Calculated properties

According to HSE06, IrNiGe₂(110) [Pmc2₁, No. 26] (film thickness 9.1 Å) has a workfunction of 4.54 eV.
At the vdW-DF-C09 level, a (110) film of La5ScZn4 (about 8 Å thick, with Cd for the outermost Zn) shows a calculated VBM–CBM gap of 0.00 eV.
According to r²SCAN, NbWMo [I4mm, No. 107] has a N(E) within ~0.2 eV of E_F of 0.395 states/eV per atom and a Fermi-surface average of v_F of 8.164 10⁵ m/s.
According to PBEsol, aluminum vanadate(110) [Cmcm, No. 63] (film thickness 13.6 Å) has an EA of 6.42 eV.
According to TM, N substituting for O in AcOH [R-3m] (1 in 8) has a net μ_spin per cell of 1 Bohr magnetons.
According to HSE06, a neutral Cᵢ center in Ni₆InSn [P6̄m2, No. 187] (24-site supercell) has a N(E) within ~0.4 eV of E_F of 0.372 states/eV per atom.
At the BLYP level, Ca₃TaN₃(001) [Cmcm, No. 63] (film thickness 7.6 Å) (remark: doubtful: it includes the strain energy of another functional's geometry) shows an E_surf of 0.75 J m-2.
According to PBEsol+D3(BJ), MgZn₂S₂Te(100) [Imm2, No. 44] (film thickness 10.0 Å) has an EA of 3.61 eV.
According to HSE06, Ba₂PdPtS₁₂ [P1̄, No. 2] has a heat of formation of -0.68 eV/atom.
At the HSE12s level, BaAg2SiS2Te2 [C2] shows an average electron effective mass of 0.45 m_e.
According to PET-OMat-S (machine-learned potential), a neutral In_{Ga} center in Ba₃In₃Ga₂ [P6₃/mmc, No. 194] (supercell size: 32 atoms, reference: pure elements) has a defect formation energy of -0.09 eV.
According to r²SCAN, a neutral Biᵢ center in Na₂LaBiTe₄ [P2/m, No. 10] (supercell size: 32 atoms, reference: pure elements) has a defect formation energy of 2.37 eV.